Simulation summary

We ran r2SCAN+U on BaCrF5 [P212121, no. 19] (temperature: 600 K) and found that its cubic forces at classical thermal displacements percent of harmonic is 27, its four phonon percent of heat carrying phonons scattering is 19 and its tunnelling percent of conductivity is 50.

We ran r2SCAN+rVV10 on CsYbS2 [R-3m, no. 166] (temperature: 300 K) and found that its lattice thermal conductivity is 5.2 W/(m K), its isotopically pure lattice thermal conductivity is 5.4 W/(m K), its lattice thermal conductivity in 100 nm grains is 3.7 W/(m K), its lattice thermal diffusivity is 3.7 mm²/s, its isochoric heat capacity is 1.41 MJ/(m³ K) and its heat capacity weighted anharmonic linewidth percent of frequency is 0.95.